Simulation summary

[DFT-PBEsol] (10-10) YIrBi surface [P-62m, hexagonal], 19.7 Å thick film: density of states within about 0.2 eV of the Fermi level = 0.543 states/eV per atom
[DFT-r2SCAN] CaAs2 [Pnma], (010) surface, 3.8 Å film: electron affinity = 4.06 eV
[SevenNet-l3i5 (machine-learned potential)] delafossite CuInO2 [R-3m], Er substituting for In, 1 in 7: substitution energy = -5.01 eV
[DFT-PBEsol] (100) Hf4Se surface [I-42d, tetragonal], 8.2 Å thick film: surface energy = 1.63 J/m²
[optB88-vdW] ordered In0.125Ga0.875Sb [Pmm2, orthorhombic], neutral gallium on the antimony site (site 2 of 6), 32-atom supercell, elemental reference states (remark: doubtful: it includes the strain energy of another functional's geometry): formation energy = 0.64 eV
[MACE-MPA-0 (machine-learned potential)] FeAlGe [P42/mmc], Cu substituting for Fe, 1 in 8 (remark: doubtful): substitution energy = 0.52 eV
[DFT-r2SCAN] Zr2Pd4ZnAl [P-3m1, trigonal], cobalt substituting for palladium (next to 4 Pd, 3 Zn and 4 Zr), site fraction 1/16: substitution energy = 1.24 eV
[DFT-PBEsol] W7Ni6 [R-3m], (10-11) surface, 4.1 Å film: surface energy = 3.31 J/m²
[r2SCAN+rVV10] PtSSe [P3m1], neutral Pt-on-Se antisite (site 2 of 3), 36-atom cell, from the pure elements: formation energy = 1.16 eV
[DFT-r2SCAN] Ta2Mn [I4/mmm, tetragonal]: volume = 15.5 Å³ per atom
[PET-MAD-S 1.6 (machine-learned potential)] Hf2MoPd [Fm-3m]: volume = 17.9 Å³ per atom
[PET-OMat-S (machine-learned potential)] (100) Ca4Zn3In surface [I4/mmm, tetragonal], 5.2 Å thick film: surface energy = 0.56 J/m²
[CAM-B3LYP] CdS [P42/mnm, tetragonal]: calculated band gap = 4.89 eV; vs experiment: CdS (P63mc): band gap 2.42 eV (bulk)
[HSE12s+SOC] ScRu2Bi [Fm-3m, cubic]: density of states within about 0.2 eV of the Fermi level = 0.042 states/eV per atom
[DFT-PBEsol] MgIn2SeSTe2 [P1, triclinic]: bulk modulus = 27 GPa
[DFT-PBEsol] (111) Cs2NpBr6 surface [Fm-3m, cubic], 19.0 Å thick film (remark: doubtful: the run may have ended in a false, metastable or unconverged electronic or spin state): surface energy = 0.01 J/m²
[MACE-MPA-0 (machine-learned potential)] NiCu2Sn4 [R-3m, rhombohedral], iron substituting for copper, site fraction 1/8: substitution energy = 0.35 eV
[DFT-r2SCAN] MgAu7Al2 [I4/mmm]: calculated band gap = 0.00 eV
[r2SCANh] rhombohedral Al4C3 [R-3m, rhombohedral], silver substituting for aluminum (site 1 of 2), site fraction 1/16 (remark: doubtful): calculated widest gap near the Fermi level = 0.577 eV, net spin moment of the cell = 0.500 μB, largest spin moment on one atom = 0.085 μB; vs experiment: undoped Al4C3 (R-3m): band gap 3.0 eV (approximate value)
[vdW-DF2] LaTaO4 [I41/a], (001) surface, 8.6 Å film: electron affinity = 3.16 eV
[HSE12s] (10-10) Hf3Ti2In3 surface [P63/mcm, hexagonal], 14.2 Å thick film: work function = 4.58 eV
[DFT-r2SCAN] Cu4Zn2SnGeSe8 [Amm2, orthorhombic]: reflectance at 589 nm = 24.76 %, refractive index at 589 nm = 2.793, extinction coefficient at 589 nm = 0.680, refractive index at 193 nm = 2.393, extinction coefficient at 193 nm = 1.884
[r2SCAN+D3(BJ)] HfTiSe3Te [P21/m, monoclinic], neutral selenium interstitial, 24-atom supercell, elemental reference states: formation energy = 1.38 eV
[DFT-r2SCAN] (100) Pt2ZnGa2 surface [P4/mbm, tetragonal], 10.4 Å thick film: density of states within about 0.2 eV of the Fermi level = 0.411 states/eV per atom
[MS1] YCuAs2 [C2/m]: density of states within about 0.4 eV of the Fermi level = 0.194 states/eV per atom
[DFT-PBEsol] RuIr2Cu2Al4 [I-4m2, tetragonal]: formation energy = 0.00 eV per atom
[SG4] Ta2VRh [P42/mmc], Sc substituting for Ta, 1 in 16 (remark: doubtful: it includes the strain energy of another functional's geometry): substitution energy = 0.38 eV
[HSE12s+SOC] (100) ordered AlAs0.2Sb0.8 surface [Imm2, orthorhombic], 4.3 Å thick film: calculated band gap = 2.03 eV
[PET-OMat-S (machine-learned potential)] Sc4SnBiN2 [P-6m2] (remark: without LO-TO splitting): highest zone-center phonon = 445 cm⁻¹
[rev-vdW-DF2] MoO2F2 [Cmcm]: volume = 13.1 Å³ per atom
[HSEsol] Ta2Ni4AlGe5 [I4/mmm, tetragonal]: calculated band gap = 0.00 eV
[DFT-PBEsol] V15Co [Cmmm], neutral V vacancy (site 4 of 7), 32-atom cell, Co-rich: formation energy = 2.88 eV